Simulation summary

the reaction Mo(CH3C(CH2)(CH3)N)((CH3)3CN)(N(CH3)2)2* → Mo((CH3)3CN)(N(CH3)2)2* + CH3C(CH2)(CH3)N* on Mo/N-terminated β-Mo2N(001) was studied in rev-vdW-DF2, where its stretched Mo-N bond length in the TS geometry (bond breaking) equals 3.41 angstrom, its rigid-slab imaginary frequency at the first-order saddle point, given as a positive number equals 77 cm-1, its q_Bader(ads) at the TS equals -1.79 e and its E_ZPE(TS) − E_ZPE(IS) equals 0.00 eV.
the reaction Mo(N(CH3)2)4* → Mo(N(CH3)2)3* + N(CH3)2* on Si-terminated tetragonal MoSi2(112) precovered with 19.4 Mo per nm² (in-plane cell area 1.65 nm²) was studied in rev-vdW-DF2, where its stretched Mo-N bond length in the TS geometry (bond breaking) equals 2.74 angstrom, its rigid-slab imaginary frequency at the first-order saddle point, given as a positive number equals 72 cm-1, its q_Bader(ads) at the TS equals -0.93 e and its E_ZPE(TS) − E_ZPE(IS) equals 0.01 eV.